Simulation summary

[rev-vdW-DF2] the reaction Zr(CH3)2Cp2* + H* → Zr(CH3)2(Cp)* + CpH* on Si-terminated ZrSi2(021) (axes c < a < b) (remark: the saddle is only one stage's, and another may be higher; a much lower path may exist; DFT didn't follow the whole path): stretched Zr-C bond length in the TS geometry (bond breaking) = 2.49 Å, C···H distance in the TS geometry (bond making) = 1.64 Å, abs(ν_imag) at the TS, rigid slab = 579 cm⁻¹, q_ads(TS), net Bader charge = -1.39 e, zero-point vibrational energy correction to the forward reaction barrier = -0.18 eV